Computed values

| crystal | symmetry | system | theory | remark | result |
|---|---|---|---|---|---|
| bare amorphous InGaZnO4 | - | surface O atom (bonded to Ga, and to Mo of the adsorbate; 0.3 Å above the adsorbate-free surface's top heavy atom) beside reacted MoO2Cl2 (split into ClMoO2 (on Ga and O) and Cl (on Zn)), coverage 0.86 per nm² | r2SCAN on r2SCAN+rVV10 geometries | one small patch, and a learned potential made the glass; other products may be lower; less sure, as electrons probably drifted into a level that the hole pulls down | Q_Bader of O (final state, incl. core-hole charge) -0.65 e |
| Lu5NiPb3 | P63/mcm, hexagonal | r2SCAN-optimized geometry | HSE06 + Boltzmann transport with a constant mean free path | not checked against measurements | transverse ordinary magnetoresistance Δρ/ρ0 (three-axis mean, B × mean free path = 100 T·nm) 5.8 %; transverse ordinary magnetoresistance Δρ/ρ0 (three-axis mean, B × mean free path = 1000 T·nm) 120 %; relative resistivity change from orbital motion in a longitudinal magnetic field, averaged over three axes at Bℓ = 100 T nm 3.3 %; relative resistivity change from orbital motion in a longitudinal magnetic field, averaged over three axes at Bℓ = 1000 T nm 46 % |
| H at an interstitial site in amorphous In-Ga-Zn oxide (In:Ga:Zn = 1:4:1 at. ratio) | - | sample-averaged value | HISS + transition-state theory with r2SCAN prefactors | a learned potential made the glass; the activation energy is too high, to judge by measurements | activation energy of diffusion for the defect in the +1 charge state, 100–400 °C 1.51 eV |
| FeAl(100) | Pm-3m, cubic | asymmetric 17.0 Å slab cleaved across an interlayer gap of 1.42 Å to expose iron and aluminum faces, positions optimized in the 1×1 cell, aluminum face, Al atom nearest the vacuum | DFT (r2SCAN) | a lower, probably false magnetic state was set aside | outward displacement from the ideal bulk position -0.16 Å; magnitude of the lateral shift from the unrelaxed bulk position 0.00 Å; q_Bader 1.53 e; minimum Al-Fe distance 2.345 Å |